The reaction CH3* + H* → CH4(g) (recombinative desorption) at two bonded surface atoms (Ga-CH3 and N-H) on otherwise clean GaN(10-10) slab with a single Sc atom in the nearest like top site that has no bond to the site (1.32 nm² surface cell) was studied in r2SCAN+rVV10, where its Bader atomic charge Q(Ga) of the reacting atom in the transition-state structure equals 1.64 e, its Bader atomic charge Q(N) of the reacting atom in the transition-state structure equals -1.62 e, its Bader atomic charge Q(H) of the reacting atom in the transition-state structure equals 0.35 e and its Bader atomic charge Q(C) of the reacting atom in the transition-state structure equals -0.44 e.